With r2SCAN+D3(BJ), we obtain for niobium incorporated on the tantalum sublattice (next to 3 S and 3 Se) in trigonal ordered HfTaS₀.₅Se₃.₅ (#156) (1 in every 6 substituted) a substitutional energy of -0.13 eV.
Calculations on manganese incorporated on the ruthenium sublattice in tetragonal Sn₄ZnRu (#140) (1 in every 4 substituted) with BEEF-vdW (remark: doubtful: it includes the strain energy of another functional's geometry) yield a substitutional energy of 0.94 eV.
Calculations on chlorine incorporated on the oxygen sublattice in orthorhombic AlZnNO (#26) (1 in every 8 substituted) with HSE06 (remark: doubtful: it includes the strain energy of another functional's geometry) yield a substitutional energy of 5.64 eV.
Calculations on antimony incorporated on the selenium sublattice in tetragonal SnZnCu₂Se₄ (#121) (1 in every 16 substituted) with HSE06 (remark: doubtful: it includes the strain energy of another functional's geometry) yield a substitutional energy of 1.74 eV.
With PET-OMat-S+D3(BJ) (machine-learned potential), we obtain for Nb substituting for Sn in Sr2SnO4 (Cmce) (1 in 4) a substitutional energy of -2.29 eV.
Calculations on oxygen incorporated on the nitrogen sublattice (site 2 of 4) in monoclinic ordered Sc₀.₈₇₅Ga₀.₁₂₅N (#12) (1 in every 24 substituted) with HSE06 (remark: doubtful: it includes the strain energy of another functional's geometry) yield a substitutional energy of -3.01 eV.
Calculations on lutetium incorporated on the bismuth sublattice in tetragonal Bi₂O₂Te (#139) (1 in every 10 substituted) with AM05 (remark: doubtful: it includes the strain energy of another functional's geometry) yield a substitutional energy of -4.67 eV.
With HSE06, we obtain for vanadium incorporated on the zirconium sublattice (site 2 of 2) in monoclinic Zr₃Mg₂O₈ (#12) (1 in every 6 substituted) (remark: doubtful: it includes the strain energy of another functional's geometry) a substitutional energy of 2.93 eV.